Calculated properties

compound & case & method & remark & molecular Bader charge [e] & intramolecular bond distance [Å] & max. atomic displ. (host atoms) [Å] & strain energy E$_{strain}$ of the host glass [eV] \\
\hline
low-k organosilicate glass (SiCOH) with a 1:1 CH3:Si ratio (Si$_{22}$C$_{22}$O$_{33}$H$_{66}$ supercell) & one H2 molecule, at one cell's lowest site, centred 2.37 Å from the nearest atom of the undisturbed glass, closest contact H to H 2.50 Å, at rest & r2SCAN+rVV10 & the glass is a bond-switching model & 0.00 & 0.745 & 0.28 & 0.01 \\